Simulation summary

[r2SCAN + SOC] AgInTeSe in I212121: SOC-induced split-off energy of the valence band = 0.45 eV, SOC-induced valence-band spin splitting = 13 meV, valence-band spin-splitting constant = 0.24 eV Å, SOC-induced conduction-band spin splitting = 0.00 meV, CB spin-splitting coefficient α = 0.11 eV Å